{"formula": "warwickite-type MgGaO₄B", "xc": "HSE06, on the structure from r2SCAN, of the electrons alone, at long wavelengths", "birefringence Δn calculated with HSE06": 0.039, "refractive index n (HSE06)": 1.754}
{"formula": "Mo₂LiO₄", "sg": "Imm2, orthorhombic", "xc": "HSE06 hybrid DFT", "computed E_g^dir [eV]": 1.56, "D_calc [g/cc]": 6.01, "E_hull (compound itself excluded from the hull) [meV/atom]": 38}
{"formula": "Al₂CaO₄", "sg": "P2₁/m, monoclinic", "xc": "r2SCAN meta-GGA", "largest principal value of the r2SCAN BTE lattice thermal conductivity tensor at 600 K [W/m·K]": 10.79}
{"formula": "Heusler FeCo₂Ge(111) surface", "xc": "r2SCAN meta-GGA", "work function [eV]": 4.68}
{"formula": "TiSn2O6", "sg": "P42/mnm", "xc": "Boltzmann equation in r2SCAN", "ratio of coherence conductivity κ_c to total lattice thermal conductivity κ_L at 300 K (BTE with the r2SCAN functional) [%]": 2.84, "κ_ph anisotropy ratio (max/min, 300 K, r2SCAN-BTE)": 1.19, "smallest principal value of the lattice thermal conductivity tensor at 300 K from the Boltzmann transport equation with r²SCAN [W/m·K]": 17.65, "r2SCAN average phonon linewidth-to-frequency ratio at 300 K [%]": 1.4, "average κ_L (r2SCAN, 300 K) [W/m·K]": 18.79}
{"formula": "SnZnCu₂Te₂Se₂", "sg": "C2, monoclinic", "case": "temperature: 300", "xc": "HSE06 hybrid DFT", "κ_L along c at 300 K (HSE06, phonon BTE) [W/m·K]": 5.59}
{"formula": "KCu3TiSe4", "sg": "P-43m", "xc": "HSE06 hybrid DFT", "computed energy band gap [eV]": 2.41}
{"formula": "Pb₃CuY₅", "sg": "P6₃/mcm, hexagonal", "xc": "r2SCAN meta-GGA", "cell volume per atom [Å³ per atom]": 27.1}
{"formula": "CaLaCrTiO6", "sg": "Pc", "xc": "r2SCAN+U", "remark": "without scattering by spins", "a-axis lattice thermal conductivity κ_lat at 600 K (r2SCAN+U, phonon BTE) [W/m·K]": 2.81, "lattice contribution to the thermal conductivity along b at 600 K (Peierls–Boltzmann equation, r2SCAN with a Hubbard U correction) [W/m·K]": 2.77, "c-axis lattice thermal conductivity at 600 K from the Boltzmann transport equation with r2SCAN+U [W/m·K]": 2.80, "lattice thermal conductivity along the most conductive direction at 600 K (BTE, r2SCAN+U) [W/m·K]": 2.83, "average lattice thermal conductivity of the isotopically pure crystal at 600 K (BTE, r2SCAN+U) [W/m·K]": 2.78}
{"formula": "SnAg₂Te₂S", "sg": "Cc, monoclinic", "xc": "r2SCAN meta-GGA", "cell volume per atom [Å³ per atom]": 30.0}
{"formula": "MoAg₆Cl₁₂", "sg": "R-3, rhombohedral", "xc": "r2SCAN meta-GGA", "remark": "the magnetic order is undecided", "magnetic moment [μB per atom]": 0.00}
{"formula": "Mg4VO5", "sg": "I4/m", "case": "start: r²SCAN", "xc": "G0W0@r2SCAN", "G₀W₀(r²SCAN) bandgap [eV]": 3.58, "G0W0/r2SCAN lowest spin-allowed direct bandgap [eV]": 3.58, "CBM spin splitting (G0W0, r²SCAN starting point) [eV]": 0.00, "valence band edge spin splitting (G0W0 on r2SCAN) [eV]": 0.00}